First-principles data

GaV$_2$O$_6$ (010) (Cm, No. 8), outermost layer GaV$_2$O$_6$, subsurface GaV$_2$O$_6$ by r²SCAN+U -> outer atoms move out from slab middle (Ga) -0.32 Å, outer atoms move out from slab middle (V) 0.10 Å
galena (PbS), (210) surface, outermost layer a half layer of PbS, subsurface PbS by r²SCAN+rVV10 -> outer atoms move out from slab middle (Pb) -0.14 Å, outer atoms move out from slab middle (S) -0.20 Å
ScRh$_3$Ga$_2$ (11$\bar{2}$0) (P$\bar{3}$m1, No. 164), outermost layer ScRh$_3$Ga$_2$, subsurface ScRh$_3$Ga$_2$ by DFT (r2SCAN) -> outer atoms move out from slab middle (Sc) 0.14 Å, outer atoms move out from slab middle (Ga) 0.09 Å
PdAs$_2$O$_6$ (0001) (P$\bar{3}$1m, No. 162), outermost layer a half layer of Pd, subsurface 3 O by DFT (r2SCAN) -> outer atoms move out from slab middle (Pd) -0.42 Å